First-principles data

Compound, Case, Method, Remark, Result
HF adsorbate on the Si-terminated (021) surface of ZrSi2 (axis setting c < a < b), -, detailed balance with unit sticking on r2SCAN+rVV10//rev-vdW-DF2, the same calculation in rev-vdW-DF2 missed its lab check on binding energies, log10(kd/s⁻¹) for desorption at 200 °C 9.6; log10(kd/s⁻¹) for desorption at 300 °C 10.6; log10(kd/s⁻¹) for desorption at 400 °C 11.2
IrCp(CO)2 adsorbed on Ir(100), -, detailed balance with unit sticking on RPBE//rev-vdW-DF2, "the same calculation in rev-vdW-DF2 missed its lab check on binding energies; an adsorbate's ring lies on the surface, and has nearly left its metal", log10(kd/s⁻¹) for desorption at 200 °C -7.4; log10(kd/s⁻¹) for desorption at 300 °C -2.8; log10(kd/s⁻¹) for desorption at 400 °C 0.4
Rh(C2H4)2(acac) surface species on the (100) facet of Rh, acac: acetylacetonate, detailed balance with unit sticking on rev-vdW-DF2, this method missed its lab check on binding energies, log10(kd/s⁻¹) for desorption at 200 °C -12.9; log10(kd/s⁻¹) for desorption at 300 °C -7.2; log10(kd/s⁻¹) for desorption at 400 °C -3.2
"CH3Cl adsorbate on D0₂₃-type ZrAl3(110), Al termination", -, detailed balance with unit sticking on rev-vdW-DF2, this method missed its lab check on binding energies, log10(kd/s⁻¹) for desorption at 200 °C 11.0; log10(kd/s⁻¹) for desorption at 300 °C 11.5; log10(kd/s⁻¹) for desorption at 400 °C 11.8
Al[CH3C(NCH3)2](C2H5)2 adsorbed at the Al-terminated (10-11) facet of Ni2Al3, "Me-amd: N,N'-dimethylacetamidinate", detailed balance with unit sticking on rev-vdW-DF2, this method missed its lab check on binding energies, log10(kd/s⁻¹) for desorption at 200 °C -1.7; log10(kd/s⁻¹) for desorption at 300 °C 2.4; log10(kd/s⁻¹) for desorption at 400 °C 5.4
SiH2F2 on the Si-terminated (110) surface of Mo5Si3, -, detailed balance with unit sticking on rev-vdW-DF2, this method missed its lab check on binding energies, log10(kd/s⁻¹) for desorption at 200 °C 4.3; log10(kd/s⁻¹) for desorption at 300 °C 6.5; log10(kd/s⁻¹) for desorption at 400 °C 7.9
NiCl2 adsorbed on Al-terminated NiAl(100), -, detailed balance with unit sticking on r2SCAN+rVV10//rev-vdW-DF2, the same calculation in rev-vdW-DF2 missed its lab check on binding energies, log10(kd/s⁻¹) for desorption at 200 °C -39.3; log10(kd/s⁻¹) for desorption at 300 °C -29.5; log10(kd/s⁻¹) for desorption at 400 °C -22.6
SiI2 adsorbed on Si-terminated HfSi(210) (axes b < c < a), -, detailed balance with unit sticking on rev-vdW-DF2, this method missed its lab check on binding energies, log10(kd/s⁻¹) for desorption at 200 °C -16.2; log10(kd/s⁻¹) for desorption at 300 °C -10.4; log10(kd/s⁻¹) for desorption at 400 °C -6.4
CH3CH(CH3)CH3 adsorbed on Al/Ru-terminated RuAl(110), -, detailed balance with unit sticking on r2SCAN+rVV10//rev-vdW-DF2, the same calculation in rev-vdW-DF2 missed its lab check on binding energies; the slab's lower magnetic state isn't used, log10(kd/s⁻¹) for desorption at 200 °C 8.9; log10(kd/s⁻¹) for desorption at 300 °C 10.0; log10(kd/s⁻¹) for desorption at 400 °C 10.7
cyclo[CH2CH2CH2CH2CH2CH2] adsorbed on Si/Ti-terminated Ti5Si3(0001), -, detailed balance with unit sticking on optB88-vdW//rev-vdW-DF2, the same calculation in rev-vdW-DF2 missed its lab check on binding energies; the program warned about an electronic state, log10(kd/s⁻¹) for desorption at 200 °C 7.4; log10(kd/s⁻¹) for desorption at 300 °C 8.8; log10(kd/s⁻¹) for desorption at 400 °C 9.7
SiHI3 adsorbed on tetragonal MoSi2(110) with mixed Mo/Si termination, -, detailed balance with unit sticking on rev-vdW-DF2, "this method missed its lab check on binding energies; some starts fell apart, so it may be short-lived", log10(kd/s⁻¹) for desorption at 200 °C -14.5; log10(kd/s⁻¹) for desorption at 300 °C -9.0; log10(kd/s⁻¹) for desorption at 400 °C -5.1
H2O adsorbed on Al/Cu-terminated η2-CuAl(001) (axes b < c < a), -, detailed balance with unit sticking on RPBE//rev-vdW-DF2, the same calculation in rev-vdW-DF2 missed its lab check on binding energies, log10(kd/s⁻¹) for desorption at 200 °C 11.8; log10(kd/s⁻¹) for desorption at 300 °C 12.4; log10(kd/s⁻¹) for desorption at 400 °C 12.8
Al(N(CH3)2)2(Me-amd) adsorbed on Al/Sc-terminated Al3Sc(111), "Me-amd: N,N'-dimethylacetamidinate", detailed balance with unit sticking on rev-vdW-DF2, this method missed its lab check on binding energies, log10(kd/s⁻¹) for desorption at 200 °C 2.3
ZnCl2 adsorbed on W(110), -, detailed balance with unit sticking on rev-vdW-DF2, "this method missed its lab check on binding energies; some starts fell apart, so it may be short-lived", log10(kd/s⁻¹) for desorption at 200 °C -7.7; log10(kd/s⁻¹) for desorption at 300 °C -3.8; log10(kd/s⁻¹) for desorption at 400 °C -1.0
Al(iPr-amd)(CH3)2 adsorbed on Co(0001), "iPr-amd: N,N'-diisopropylacetamidinate", detailed balance with unit sticking on r2SCAN+rVV10//rev-vdW-DF2, "the same calculation in rev-vdW-DF2 missed its lab check on binding energies; some starts fell apart, so it may be short-lived", log10(kd/s⁻¹) for desorption at 200 °C 5.0; log10(kd/s⁻¹) for desorption at 300 °C 7.4; log10(kd/s⁻¹) for desorption at 400 °C 9.0
HCl adsorbed on Al/Cu-terminated θ-CuAl2(101), -, detailed balance with unit sticking on r2SCAN+rVV10//rev-vdW-DF2, the same calculation in rev-vdW-DF2 missed its lab check on binding energies, log10(kd/s⁻¹) for desorption at 200 °C 11.6; log10(kd/s⁻¹) for desorption at 300 °C 12.0; log10(kd/s⁻¹) for desorption at 400 °C 12.2